Task: estimate the SevenNet-l3i5 (machine-learned potential) result for tetragonal Na2TiFCl4 [P4/mmm] (remark: without LO-TO splitting).
Answer: maximum zone-center phonon frequency (no LO-TO splitting) 572 cm-1